Formula & Symmetry & System & Functional & Remark & Result \\
\hline
La3AuIn2 & P4/mmm & - & HSE12 & - & density of states N(E) averaged over approximately E$_F$ ± 0.2 eV 0.594 states/eV per atom \\
CaScAs & P4/nmm, no. 129 & - & DFT-HSE06 & - & density of states N(E) averaged over approximately E$_F$ ± 0.2 eV 0.192 states/eV per atom; G$_{VRH}$ 44.65 GPa; Hill Young's modulus E$_H$ 107.0 GPa; C11 109.0 GPa; C12 45.96 GPa; C13 25.92 GPa \\
Ti2TaCN2 & Imm2 & - & LDA (VWN) & - & density of states N(E) averaged over approximately E$_F$ ± 0.2 eV 0.374 states/eV per atom \\
CuIn & P6$_3$/mmc, no. 194 & -1.5% uniaxial deformation along [1-100] & DFT (LDA) & - & density of states N(E) averaged over approximately E$_F$ ± 0.2 eV 0.419 states/eV per atom; Fermi velocity averaged over the Fermi surface 10.47 10⁵ m/s; E$_{strain}$ 0.660 meV atom⁻¹; uniaxial stress (tension positive) -0.710 GPa \\
Ag$_2$Al & P2$_1$/m, no. 11 & - & DFT-r2SCAN & - & density of states N(E) averaged over approximately E$_F$ ± 0.2 eV 0.256 states/eV per atom \\
KAu$_2$P$_2$ & I4/mmm, no. 139 & - & r2SCAN+SOC & - & density of states N(E) averaged over approximately E$_F$ ± 0.2 eV 0.243 states/eV per atom \\
Sc$_3$Co$_2$Ga & P4/mmm, no. 123 & -3.6% uniaxial deformation along [001], cell otherwise fixed & DFT (LDA) & - & density of states N(E) averaged over approximately E$_F$ ± 0.2 eV 0.630 states/eV per atom; spin polarization around the Fermi energy 5.86 %; maximum local spin moment 0.273 μ_B \\
Sc$_2$ZrZnN & P4/mmm, no. 123 & - & DFT-r2SCAN & - & density of states N(E) averaged over approximately E$_F$ ± 0.2 eV 0.373 states/eV per atom; direction-averaged Drude plasma frequency 3.191 eV; in-plane Drude plasma frequency 2.735 eV; ω$_p$ ∥ c 3.948 eV; ρ$_{0λ}$ averaged over transport directions 20.48 10⁻¹⁶ Ω m²; in-plane ρ$_0$ × λ (⊥ c) 25.91 10⁻¹⁶ Ω m² \\
WP$_2$ & C2/m, no. 12 & - & rMS-RPBEl & - & density of states N(E) averaged over approximately E$_F$ ± 0.2 eV 0.267 states/eV per atom \\
B2 RhAl & Pm-3m, no. 221 & - & optB88-vdW & - & density of states N(E) averaged over approximately E$_F$ ± 0.2 eV 0.336 states/eV per atom; Fermi velocity averaged over the Fermi surface 4.602 10⁵ m/s \\
LaIr$_2$Al$_3$ & P6/mmm, no. 191 & - & DFT-PBEsol & - & density of states N(E) averaged over approximately E$_F$ ± 0.2 eV 0.554 states/eV per atom; G$_{VRH}$ 70.24 GPa; Hill Young's modulus E$_H$ 181.3 GPa; C11 222.4 GPa; C12 82.06 GPa; C13 101.8 GPa \\
Ni$_3$PdAg & C2/c, no. 15 & - & DFT-HSE06 & doubtful: the cell isn't fully relaxed & density of states N(E) averaged over approximately E$_F$ ± 0.2 eV 0.264 states/eV per atom; spin polarization around the Fermi energy -16.27 %; maximum local spin moment 1.010 μ_B \\
Cs$_3$AgTe & P6$_3$/m, no. 176 & -1.5% uniaxial deformation along [0001] & DFT-HSE06 & doubtful & density of states N(E) averaged over approximately E$_F$ ± 0.2 eV 0.316 states/eV per atom \\
Ta$_3$Cu$_2$ & I4/mmm, no. 139 & - & DFT-r2SCAN & - & density of states N(E) averaged over approximately E$_F$ ± 0.2 eV 0.526 states/eV per atom \\
CaCdCu$_4$ & F-43m, no. 216 & - & DFT-HSE06 & - & density of states N(E) averaged over approximately E$_F$ ± 0.2 eV 0.435 states/eV per atom \\
Rh$_5$Pt & P4/mmm, no. 123 & - & MS-PBEl & - & density of states N(E) averaged over approximately E$_F$ ± 0.2 eV 1.286 states/eV per atom \\
HfZrSe$_2$Te$_2$ & C2/m, no. 12 & - & optB86b-vdW & - & density of states N(E) averaged over approximately E$_F$ ± 0.2 eV 0.158 states/eV per atom \\
Ni$_2$AgGa & I4/mmm, no. 139 & - & r2SCAN-L & - & density of states N(E) averaged over approximately E$_F$ ± 0.2 eV 0.372 states/eV per atom; Fermi velocity averaged over the Fermi surface 6.558 10⁵ m/s \\
Ir$_2$PdGa$_3$ & P4/mmm, no. 123 & +1.5% [100]/[001] shear strain & v2-sregTM & - & density of states N(E) averaged over approximately E$_F$ ± 0.2 eV 0.237 states/eV per atom \\
Sb$_3$Se$_2$ & I4/mmm, no. 139 & - & r2SCAN+rVV10 & - & density of states N(E) averaged over approximately E$_F$ ± 0.2 eV 0.505 states/eV per atom \\
L12 Pt$_3$In & Pm-3m, no. 221 & - & r2SCAN+D3(BJ) & - & density of states N(E) averaged over approximately E$_F$ ± 0.2 eV 0.703 states/eV per atom; Fermi velocity averaged over the Fermi surface 4.267 10⁵ m/s \\
Ba$_2$ZnGa & P4/mmm, no. 123 & - & LAK & - & density of states N(E) averaged over approximately E$_F$ ± 0.2 eV 0.762 states/eV per atom; Fermi velocity averaged over the Fermi surface 3.858 10⁵ m/s \\
TaWMo$_2$C$_4$ & Pmm2, no. 25 & - & DFT-PBEsol & - & density of states N(E) averaged over approximately E$_F$ ± 0.2 eV 0.390 states/eV per atom; G$_{VRH}$ 226.3 GPa; Hill Young's modulus E$_H$ 562.1 GPa; isotropic Poisson ratio (VRH) 0.242; isotropic aggregate V$_P$ 7.444 km s⁻¹; v$_t$ (polycrystal) 4.343 km s⁻¹ \\
CrFeCoSi & F-43m, no. 216 & - & BLYP & - & density of states N(E) averaged over approximately E$_F$ ± 0.2 eV 0.725 states/eV per atom; Fermi velocity averaged over the Fermi surface 1.480 10⁵ m/s; spin polarization around the Fermi energy 99.90 %; maximum local spin moment 1.685 μ_B \\